compound	symmetry	method	volume [Å3/atom]
tetragonal Zr<sub>2</sub>PtNi<sub>3</sub>Si<sub>4</sub>	No. 115	PET-OMat-S (machine-learned potential)	14.3